Computed values

SrAu2Te2 (I4/mmm); PET-OMAD-S (machine-learned potential) (remark: without LO-TO splitting); ω_max(Γ): 126 cm⁻¹
monoclinic Sr4SbAs3H4 (Cm); DFT-r2SCAN; average As nearest-neighbor distance: 1.543 Å; average Sb nearest-neighbor distance: 1.745 Å
hcp In; vdW-DF-cx; ρ_0λ within the basal plane: 8.438 10⁻¹⁶ Ω m²; ρ_0λ along c: 6.805 10⁻¹⁶ Ω m²
tetragonal Rb2CdF4 (I4/mmm); MACE-MPA-0 (machine-learned potential); lowest Γ-point phonon frequency excluding acoustic modes (imaginary reported as negative): 51.36 cm⁻¹
monoclinic TlAlCl2F4 (C2/m); PET-MAD-S 1.6 (machine-learned potential); formation energy: -2.37 eV/atom
orthorhombic CsKAuAs (Ama2), with the lattice vectors of RbKAuAs; DFT-HSE06; theoretical energy band gap: 1.68 eV
triclinic LaLu3S8 (P1); vdW-DF2; effective mass of electrons: 0.57 m0
rhombohedral Rb2InBiI6 (R-3), (11-20) biaxial strain, ε = -3.6%; DFT-r2SCAN; strain energy: 6.491 meV atom⁻¹; mean in-plane stress σ_∥ (positive = tensile): -0.640 GPa